Simulation summary

Pb2Hg2S3Se (P3m1), at 1.5 GPa / GGA-PBEsol (remark: doubtful: the gap is so narrow that the bands may be inverted) / hole eff. mass (directional harmonic avg.): 0.205 m₀
ZnPtO3 (Cmcm), at 2 GPa / GGA-PBE (remark: doubtful) / hole eff. mass (directional harmonic avg.): 1.470 m₀
SrTiO3 (P4mm), +0.8% biaxial strain in the (001) plane / GGA-PBEsol (remark: doubtful) / hole eff. mass (directional harmonic avg.): 1.169 m₀
NbAlO4 (P21, no. 4) / GGA-PBEsol (remark: doubtful) / hole eff. mass (directional harmonic avg.): 2.619 m₀
cubic TaBiBa2O6, +3% strain applied along the [111] axis / GGA-PBE / hole eff. mass (directional harmonic avg.): 0.387 m₀ / strain energy per atom: 3.568 meV per atom / uniaxial stress (+ tensile, − compressive): 2.095 GPa
CaNa2H2Cl2 (P4/mmm, no. 123) / PBE+D3(BJ) / hole eff. mass (directional harmonic avg.): 1.103 m₀
SnO2 (P6222, no. 180) / LDA (remark: doubtful) / hole eff. mass (directional harmonic avg.): 6.095 m₀
GeBi4Te7 (P-3m1), +3% biaxial strain in the (0001) plane / rev-vdW-DF2 (remark: doubtful: the gap is so narrow that the bands may be inverted) / hole eff. mass (directional harmonic avg.): 0.080 m₀
ordered AlP0.5As0.5 (R3m, no. 160) / PBE+D3(BJ) / hole eff. mass (directional harmonic avg.): 0.283 m₀
rock-salt CsI / PBE+D3(BJ) / hole eff. mass (directional harmonic avg.): 1.213 m₀
Ga2AlBN4 (Pm, no. 6) / LAK / hole eff. mass (directional harmonic avg.): 0.604 m₀
AlB3N4 (Imm2, no. 44), under an applied pressure of 1.5 GPa / GLLB-SC (remark: doubtful) / hole eff. mass (directional harmonic avg.): 1.270 m₀
HgCd2MgSe4 (Pmm2, no. 25), -3% strain applied along the [010] axis / GLLB-SC (remark: doubtful) / hole eff. mass (directional harmonic avg.): 0.288 m₀
H2S (P42nm, no. 102) / LDA+SOC (remark: doubtful) / hole eff. mass (directional harmonic avg.): 1.258 m₀
GaAlO3 (Cm, no. 8) / SCAN (remark: doubtful) / hole eff. mass (directional harmonic avg.): 2.962 m₀
Mo2Se3Te (P3m1), +0.8% biaxial strain in the (0001) plane / rev-vdW-DF2 / hole eff. mass (directional harmonic avg.): 1.153 m₀ / strain energy per atom: 1.624 meV per atom / half-trace of the in-plane stress tensor (compression negative): 1.557 GPa
MgGe3Cd2O6 (P4mm), at 3 GPa / rev-vdW-DF2 (remark: doubtful) / hole eff. mass (directional harmonic avg.): 1.762 m₀
SiO2 (Fd-3m) / GGA-PBEsol (remark: doubtful) / hole eff. mass (directional harmonic avg.): 1.545 m₀
NbTaO5 (Pmc21, no. 26), ε = -4.5% along [100], all other strain components zero / r²SCAN / hole eff. mass (directional harmonic avg.): 1.615 m₀
ZrHfGe2O8 (I-4, no. 82) / r²SCAN (remark: doubtful) / hole eff. mass (directional harmonic avg.): 1.481 m₀
WHfLi2O6 (P4/m, no. 83) / r²SCAN (remark: doubtful) / hole eff. mass (directional harmonic avg.): 1.807 m₀
ordered ZnS0.5Te0.5 (P-4m2, no. 115), -2.25% biaxial strain in (110), no Poisson relaxation / GLLB-SC / hole eff. mass (directional harmonic avg.): 0.276 m₀
HfCdSi2O7 (C2, no. 5), -2.4% biaxial strain in (100), no Poisson relaxation / GGA-PBEsol / hole eff. mass (directional harmonic avg.): 1.701 m₀ / half-trace of the in-plane stress tensor (compression negative): -8.687 GPa
beta-Si3N4, +0.8% strain applied along the [0001] axis / GFN1-xTB (tight binding) / hole eff. mass (directional harmonic avg.): 1.685 m₀ / strain energy per atom: 0.720 meV per atom / uniaxial stress (+ tensile, − compressive): 2.534 GPa